Computed values

- gaseous Ta(SH)4, name: tetrakis(sulfanyl)tantalum: ωB97X-D3(BJ) shortest Ta-S distance (center to ligand) 2.337 Å, longest Ta-S distance (center to ligand) 2.352 Å, smallest S-Ta-S angle 107 degrees, largest S-Ta-S angle 112 degrees